Simulation summary

Calculations on the N(C)–Va(C) pair in carbon (C) (Fd-3m) (charge +1, C3v symmetry, atom: the defect's N, with 3 C as neighbours) with HSE06 at r2SCAN's lattice yield a single-atom (Einstein) wavenumber (stiffest axis, with all other atoms held) of 935 cm-1. With PBEsol at r2SCAN's lattice, we obtain for the Cl(O)–Sr(Zr) pair in monoclinic zirconia (P21/c) (charge +3, at a 3-fold site of O, C1 symmetry, atom: the defect's Cl, with 4 O, 3 Zr and 1 Sr as neighbours) a single-atom (Einstein) wavenumber (stiffest axis, with all other atoms held, 72-site cell, one k-point) of 464 cm-1.